Sc3Pd2Au (P4/mmm)
functional: DFT-r2SCAN
remark: doubtful
room-temperature resistivity: 20 μΩ cm

MgCdHg2Se4 (I-42m), +1.6% uniaxial strain along [100]
functional: PBE0
calculated Eg (direct): 1.667 eV
strain energy per atom: 0.622 meV per atom
uniaxial normal stress (compression negative): 0.449 GPa

BiAs3S6 (Pmc21)
functional: r2SCAN+D3(BJ)
directionally averaged hole effective mass (harmonic mean): 0.974 mₑ
ω_max(Γ) of the simulation cell: 384.8 cm^-1

Nb4Co (I4/m)
functional: DFT-HSE06
bulk modulus: 194 GPa

CuHg2InSe4 (I-4), +0.5% equibiaxial strain in (001)
functional: HISS
cell volume per atom: 27 Å^3/atom

KAgF2 (P63/mmc), -1.5% equibiaxial strain in (11-20)
functional: DFT-PBEsol
strain energy per atom: 1.353 meV per atom
average in-plane stress (σxx + σyy)/2 (tensile > 0): -0.892 GPa

RbNaLi2Se2 (P4mm)
functional: DFT-r2SCAN
cell volume per atom: 25 Å^3/atom

SnPb2O6 (C2/m)
functional: DFT-HSE06
E_f: -1.0 eV/atom

Sr2MgAs2 (Cmc21)
functional: DFT-r2SCAN
minimum optical phonon frequency ω_min at the Γ point (imaginary modes negative): 78.30 cm^-1
lattice thermal conductivity (κxx + κyy + κzz)/3 at room temperature: 2.611 W/(m·K)
Tr(κL)/3 at room temperature with zero isotopic mass variance: 2.627 W/(m·K)

Pd4AuSn (C2)
functional: PET-OMat-S (machine-learned potential)
E_f: -0.3 eV/atom

HfCuSn (P63mc), uniaxial [1-100] strain of -1%
functional: DFT-PBEsol
remark: without LO-TO splitting
highest optical phonon frequency at Γ: 220 cm^-1

NaGaGeSe3S (P1)
functional: DFT-PBEsol
CBM effective mass: 0.33 mₑ